| Compound | Symmetry | Theory | Sc-site bond length averaged over the 4 nearest neighbours [Å] |
|---|---|---|---|
| ScIn2AlN4 | Cm, No. 8 | GGA-PBE | 2.097 |
| Ca2ScVO6 | P21/c, No. 14 | GGA-PBE | 2.033 |
| Sc2B3N5 | C2, No. 5 | GGA-PBEsol | 2.224 |
| ScGaAl6N8 | Pm, No. 6 | GGA-PBEsol | 2.035 |
| GaScN2 | Cm | GGA-PBE | 2.095 |
| In2Sc3Al3N8 | Pm, No. 6 | GGA-PBE | 2.114 |
| YSc2AlN4 | Pm, No. 6 | GGA-PBEsol | 2.123 |
| AuScO3 | C2/c | GGA-PBEsol | 2.089 |
| ScAlN2 | C2/m | GGA-PBEsol | 2.116 |
| GaSc5N6 | Cm, No. 8 | GGA-PBE | 2.156 |
| Rb6ScAlO6 | Cm | GGA-PBE | 2.011 |
| ordered Sc0.75Ga0.25N | Pm, No. 6 | GGA-PBE | 2.151 |